LiZr$_2$(AsO$_4$)$_3$ (space group R$\bar{3}$c)
functional: DFT (r2SCAN)
quadrupole coupling size (Zr): 3.67 MHz
highest NQR line (Zr): 1.10 MHz
field gradient Vzz (As): 2.45 ×10²¹ V/m²
field gradient's asymmetry (As): 0.01
quadrupole coupling size (As): 18.5 MHz
highest NQR line (As): 9.23 MHz

LaPtAlSi$_2$ (space group I4mm)
functional: DFT (r2SCAN)
quadrupole coupling size (Al): 8.06 MHz
highest NQR line (Al): 2.42 MHz
field gradient Vzz (Si): 3.43 ×10²¹ V/m²
field gradient's asymmetry (Si): 0.84

KMgCl3 (space group Pnma)
functional: DFT (r2SCAN)
quadrupole coupling size (Mg): 0.184 MHz
highest NQR line (Mg): 0.053 MHz

Cs$_2$Cu$_2$HgCl$_6$ (space group C2/m)
functional: r2SCAN+rVV10
quadrupole coupling size (Cu): 58.2 MHz
highest NQR line (Cu): 29.1 MHz

Sr$_2$Sc$_4$As$_3$O$_2$ (space group I4/mmm)
functional: DFT (r2SCAN)
quadrupole coupling size (Sc): 23.8 MHz
highest NQR line (Sc): 4.86 MHz
field gradient Vzz (O): -0.39 ×10²¹ V/m²
field gradient's asymmetry (O): 0.00
quadrupole coupling size (O): 0.243 MHz
highest NQR line (O): 0.073 MHz

TiNbO$_4$ (space group P$\bar{1}$)
functional: r2SCAN+U
quadrupole coupling size (Nb): 59.0 MHz
highest NQR line (Nb): 9.81 MHz

Li$_2$LaAtO$_6$ (space group R$\bar{3}$)
functional: DFT (r2SCAN)
quadrupole coupling size (La): 94.6 MHz
highest NQR line (La): 20.3 MHz
field gradient Vzz (At): 0.175 ×10²¹ V/m²
field gradient's asymmetry (At): 0.00
field gradient Vzz (O): 14.3 ×10²¹ V/m²
field gradient's asymmetry (O): 0.06

MgScAlO$_4$ (space group Imma)
functional: DFT (r2SCAN)
quadrupole coupling size (Sc): 9.11 MHz
highest NQR line (Sc): 1.81 MHz
field gradient Vzz (Al): -0.64 ×10²¹ V/m²
field gradient's asymmetry (Al): 0.75
quadrupole coupling size (Al): 2.27 MHz
highest NQR line (Al): 0.625 MHz

Ba$_2$Pt$_2$In (space group C2/c)
functional: DFT (r2SCAN)
quadrupole coupling size (In): 77.1 MHz
highest NQR line (In): 12.8 MHz

Sr$_2$Ir$_2$Ga$_2$B (space group C2/m)
functional: DFT (r2SCAN)
quadrupole coupling size (Ga): 37.0 MHz
highest NQR line (Ga): 20.7 MHz
field gradient Vzz (B): -2.44 ×10²¹ V/m²
field gradient's asymmetry (B): 0.15
quadrupole coupling size (B): 2.40 MHz
highest NQR line (B): 1.20 MHz

Eu(NH$_3$)$_2$(BH$_4$)$_2$ (space group Pbcn)
functional: r2SCAN+rVV10
quadrupole coupling size (Eu): 303 MHz
highest NQR line (Eu): 87.9 MHz
field gradient Vzz (B): -0.188 ×10²¹ V/m²
field gradient's asymmetry (B): 0.81
quadrupole coupling size (B): 0.184 MHz
highest NQR line (B): 0.102 MHz

BaPdZrS$_3$ (space group P2$_1$/m)
functional: DFT (r2SCAN)
quadrupole coupling size (Zr): 26.7 MHz
highest NQR line (Zr): 7.44 MHz

ScGa$_6$Al (space group P4/mmm)
functional: DFT (r2SCAN)
quadrupole coupling size (Al): 4.49 MHz
highest NQR line (Al): 1.35 MHz

BaLa2F8 (space group C2/m)
functional: DFT (r2SCAN)
quadrupole coupling size (La): 47.4 MHz
highest NQR line (La): 10.1 MHz

BaSrMnS3 (space group Pnma)
functional: r2SCAN+rVV10
quadrupole coupling size (Sr): 22.2 MHz
highest NQR line (Sr): 3.48 MHz
field gradient Vzz (Mn): 1.54 ×10²¹ V/m²
field gradient's asymmetry (Mn): 0.67
quadrupole coupling size (Mn): 12.3 MHz
highest NQR line (Mn): 3.43 MHz

K$_2$Ni(CO$_3$)(PO$_4$) (space group P2$_1$/m)
functional: r2SCAN+U
quadrupole coupling size (Ni): 5.16 MHz
highest NQR line (Ni): 2.74 MHz
field gradient Vzz (C): 2.75 ×10²¹ V/m²
field gradient's asymmetry (C): 0.48
field gradient Vzz (P): -2.23 ×10²¹ V/m²
field gradient's asymmetry (P): 0.69

BaEu$_6$H$_2$Si$_3$B$_6$O$_{26}$ (space group P6mm)
functional: DFT (r2SCAN)
quadrupole coupling size (B): 0.718 MHz
highest NQR line (B): 0.414 MHz

Sc3IrGa2AlGe2 (space group Amm2)
functional: DFT (r2SCAN)
quadrupole coupling size (Al): 11.8 MHz
highest NQR line (Al): 3.42 MHz
field gradient Vzz (Ge): -7.19 ×10²¹ V/m²
field gradient's asymmetry (Ge): 0.48
quadrupole coupling size (Ge): 34.1 MHz
highest NQR line (Ge): 5.57 MHz

C$_{15}$H$_{14}$BrNO$_4$ (space group P1)
functional: r2SCAN+rVV10
quadrupole coupling size (Br): 540 MHz
highest NQR line (Br): 270 MHz

Li$_{10}$N$_3$I (space group P$\bar{6}$m2)
functional: DFT (r2SCAN)
quadrupole coupling size (I): 29.1 MHz
highest NQR line (I): 8.72 MHz

KBaAmWO$_6$ (space group F$\bar{4}$3m)
functional: DFT (r2SCAN)
quadrupole coupling size (O): 0.959 MHz
highest NQR line (O): 0.282 MHz

Ru$_2$HfSi (space group Cmcm)
functional: DFT (r2SCAN)
quadrupole coupling size (Hf): 641 MHz
highest NQR line (Hf): 131 MHz
field gradient Vzz (Si): 2.33 ×10²¹ V/m²
field gradient's asymmetry (Si): 0.74

irarsite (IrAsS) (space group P213)
functional: DFT (r2SCAN)
quadrupole coupling size (S): 8.47 MHz
highest NQR line (S): 4.23 MHz

Nb$_3$MoMn$_2$ (space group P4/mmm)
functional: DFT (r2SCAN)
quadrupole coupling size (Mn): 9.84 MHz
highest NQR line (Mn): 2.95 MHz